Simulation summary

## bare β-Si3N4(0001), surface N atom (bonded to 2 Si, and to C of the adsorbate; 0.3 Å below the adsorbate-free surface's top heavy atom) beside reacted dicobalt hexacarbonyl tert-butylacetylene (split into C12H9Co2O6 (on N and Si) and H (on N)), coverage 0.67 per nm²
r2SCAN on r2SCAN+rVV10 geometries results
remark: the surface is metastable, as it has a lower form; other products may be lower
N Bader charge (ground state): -1.92 e
atoms-in-molecules (AIM) charge on N with the core vacancy present and its charge counted: -1.55 e